Simulation summary

Calculations on Er on In's site in InAl3As4 (P-43m) (an ordered alloy) with r²SCAN with HSE06 band edges yield a sole stable charge state of 0.00 e. Calculations on the reaction Zn-O-H* + GaMe3 → Zn-O-GaMe2* + CH4 (next cycle's ligand exchange; following O-H* + ZnMe2 → O-ZnMe* + CH4 and then O-ZnMe* + H2O → O-Zn(OH)* + CH4; the grafted Zn is bonded to one O and one OH of the surface) on α-cristobalite SiO₂(101) surface with 4.9 single silanol groups/nm² (periodic cell with a 1.63 nm² cross section) with r²SCAN+rVV10 yield a highest occupied level of the slab relative to the vacuum level before the reaction of -7.45 eV, a position of the initial slab's lowest empty electronic state relative to E_vac of -1.85 eV and a transition-state shift in the cell's outward dipole with respect to the surface before the reaction step of 0.10 e Å. Calculations on solid Os(cod)(C6H4F2) (C6H4F2 has SMILES Fc1ccc(F)cc1) (molecular crystal in P212121, 4 formula units in the primitive cell, hypothetical structure modelled on the Ru analogue) with r²SCAN+rVV10//rev-vdW-DF2 (remark: the same calculation in rev-vdW-DF2 missed its lab check on differences between like compounds) yield a static sublimation energy without vibrational contributions of 115.0 kJ mol⁻¹ and a ΔH_sub(298 K) estimated as ΔE_static − 2RT of 110.1 kJ mol⁻¹. With PBE0-D3(BJ)/SMD//B3LYP-D4, we obtain for the wet-etch step in which F⁻, with NH₄⁺ present, breaks the Si-Si bond of Si(OH)F-Si on an edge of a ten-atom silicon cluster terminated by H (cluster model of the (100) Si face), in aqueous solution (3 extra explicit H2O, [preassociated etchant] = 1 M, associative mechanism) (remark: this method missed its lab check) a ΔG_RC relative to isolated reactants (T = 25 °C) of 8.7 kJ mol⁻¹, a Gibbs free energy of the first intermediate (adduct) relative to the separated reactants at 25 °C of 7.2 kJ mol⁻¹, a relative Gibbs energy of TS2 (Si-Si cleavage, 25 °C, separated reactants = 0) of 32.5 kJ mol⁻¹, a Gibbs energy of the 2nd intermediate with respect to the infinitely separated reactants at 25 °C (bond ruptured, new group attached to the centre) of 22.6 kJ mol⁻¹, a TS3 free energy referenced to the free reactants (H transfer, 25 °C) of 21.1 kJ mol⁻¹ and a ΔG(separated reactants → product complex) at 25 °C of -55.7 kJ mol⁻¹. With HSE06 ΔSCF on r²SCAN geometries, we obtain for a N–Si defect pair (N_O–Si_Hf) in hafnium zirconate (HfZrO₄) (Pc) (polar orthorhombic phase, Hf and Zr in alternate (001) planes, charge +3, on the O site with 2 Hf at 2.04 to 2.13 Å and 1 Zr at 2.17 Å, atom: N with 2 O at 1.46 to 1.47 Å and 1 Si at 1.81 Å, part of the defect) (remark: such values missed their lab check) a N 1s XPS chemical shift vs. N on the O site (q = -1) of 6.37 eV. With optB86b-vdW on r²SCAN geometries, we obtain for W diffusing by the vacancy mechanism in rhodium monosilicide (RhSi) (Pnma) (Rh-substitutional, in a pair with V_Rh, axes chosen so that c > a > b) (remark: the same calculation in r2SCAN missed its lab check; an upper bound) an extrinsic diffusion activation energy (fixed vacancy concentration) of 2.42 eV. Calculations on a C–F defect pair (C_O–F_O) in bixbyite diindium trioxide (charge 0, spin 1/2, about C1 symmetry, nucleus: C with 4 In at 2.11 to 2.33 Å, part of the defect and with the most spin) with r²SCAN on HSE06 geometries (remark: this charge is never the stable one; in a test radical the isotropic part was over 25% off the all-electron value) yield a ¹³C Fermi contact term a of 109 MHz and an anisotropic ¹³C HFC A_aniso (A∥ = A_iso + 2A_aniso) of 56.2 MHz. Calculations on the aqueous oxidation of the Si-H bond of an edge Si(OH)-H group on an H-capped ten-atom silicon cage modelling the Si(100) face, by H₂O₂ with HF (stepwise oxidation mechanism, with 3 additional explicit waters, etchant as a preformed complex at 1 M) with PBE0-D3(BJ)/SMD//B3LYP-D4 (remark: this method missed its lab check; the change with temperature is unreliable) yield a log10 of the reaction rate per bond in 1/s from the Eyring equation at 80 °C with the preassociated etchant complex at 1 M of -1.5. With optB86b-vdW on r²SCAN geometries, we obtain for Sc diffusing by the vacancy mechanism in tungsten silicide (WSi₂) (I4/mmm) (occupying the W lattice site, associated with a missing W atom) (remark: not checked against measurements; may not be converged with the cell's size) a vacancy–solute binding energy, positive for attraction of 0.12 eV. With optB88-vdW//rev-vdW-DF2, we obtain for *CH₂ → *CH + *H on the Co/Si-terminated CoSi₂(110) facet (remark: the same calculation in rev-vdW-DF2 missed its lab check; a much lower path may exist) an activation energy from the adsorbed reactant of 1.29 eV. Calculations on gaseous SnCl4(OH2) (name: aquatetrachlorotin) with CCSD(T)//ωB97X-D3(BJ) (remark: not checked against measurements) yield a VIE of 11.43 eV, an AIE of 10.37 eV, an EA_vert of 1.08 eV, an adiabatic electron affinity (optimised anion fragmented but still loosely held together) of 2.44 eV and an anion VDE (anion is a weakly bound complex of fragments) of 3.99 eV. Calculations on the reaction Mo((CH3)3CN)2Cl2* → Mo(CH3C(CH2)(CH3)N)((CH3)3CN)Cl2* + H* on Mo(110) precovered with 6.8 Cl per nm² (1.75 nm² cell) with RPBE//rev-vdW-DF2 (remark: a ligand has nearly left the adsorbed molecule; the reactant is unbound in this method, so this means little) yield an activation energy from the adsorbed reactant of 1.72 eV.